Simulation summary

compound, symmetry, method, result
GaAlSe3, R32, MACE-MPA-0 (machine-learned potential), C44 17.07 GPa; Poisson's ratio (Hill) 0.345; v_L (polycrystal) 4.354 km s⁻¹; transverse elastic wave velocity in the polycrystal 2.118 km s⁻¹; Θ_D (elastic) 254.6 K
β-germanium nitride, -, PET-OMAD-S (machine-learned potential), C44 64.47 GPa
Cd2 Mg1 Te4 Zn1, I4̄, MACE-MPA-0 (machine-learned potential), C44 20.04 GPa; Poisson's ratio (Hill) 0.332; v_L (polycrystal) 3.317 km s⁻¹; transverse elastic wave velocity in the polycrystal 1.665 km s⁻¹; Θ_D (elastic) 171.0 K
Ba1 Ca2 N1 Sb1, P4/mmm, PET-OMat-S+D3(BJ) (machine-learned potential), C44 30.36 GPa; Poisson's ratio (Hill) 0.196